With r2SCAN+rVV10 on r2SCAN geometries, we obtain for decohesion at a (111) layer of titanium atoms substituting for iridium in iridium (Ir) (No. 225) (3.91 Ti per nm² or 1 per 4 primitive cells of the plane, neutral cell, cut between atomic planes 2.22 Å apart) (remark: the same calculation in r2SCAN missed its lab check) a change in relaxed work of separation per Ti atom (bulk-to-surface segregation energy, negative if embrittling) of 0.37 eV and a relative change in relaxed work of separation with respect to the pure crystal of 3.9 %.